Computed values

DFT (r2SCAN) gives In5 Pd3 Sc2 (Cmc2_1, No. 36) a resistivity–mean free path product along the worst axis of 45.6 ×10⁻¹⁶ Ω m².

DFT (r2SCAN) gives Au2 In1 Tm2 (P4/mbm, No. 127) a resistivity–mean free path product along the worst axis of 28.8 ×10⁻¹⁶ Ω m².

DFT (r2SCAN) gives In5 La2 Pt4 (Fmmm, No. 69) a resistivity–mean free path product along the worst axis of 34.2 ×10⁻¹⁶ Ω m².

r2SCAN+U gives Mn3 O12 Ra4 Y1 (R-3m, No. 166) a resistivity–mean free path product along the worst axis of 82.7 ×10⁻¹⁶ Ω m² and a spin polarisation of the current of 97 %.

DFT (r2SCAN) gives Ga2 Mg1 Pt2 Zn2 (R-3m, No. 166) a resistivity–mean free path product along the worst axis of 40.9 ×10⁻¹⁶ Ω m².

DFT (r2SCAN) predicts that BaRhAl2 (Cmcm) has a resistivity–mean free path product along the worst axis of 39.3 ×10⁻¹⁶ Ω m².

DFT (r2SCAN) predicts that Mg2InGa5 (Pbam) has a resistivity–mean free path product along the worst axis of 9.66 ×10⁻¹⁶ Ω m².

DFT (r2SCAN) predicts that Li2MgPd2In2 (R-3m) has a resistivity–mean free path product along the worst axis of 13.3 ×10⁻¹⁶ Ω m².

DFT (r2SCAN) predicts that As2 Cu1 Ti1 (P4/nmm, No. 129) has a resistivity–mean free path product along the worst axis of 39.1 ×10⁻¹⁶ Ω m².

DFT (r2SCAN) gives Au1 Sb1 (Cm, No. 8) a resistivity–mean free path product along the worst axis of 16.9 ×10⁻¹⁶ Ω m².

DFT (r2SCAN) gives La1 Si2 Zn1 (I4_1/amd, No. 141) a resistivity–mean free path product along the worst axis of 39.0 ×10⁻¹⁶ Ω m².

DFT (r2SCAN) gives B6 Nb2 V3 (Cmmm, No. 65) a resistivity–mean free path product along the worst axis of 16.2 ×10⁻¹⁶ Ω m².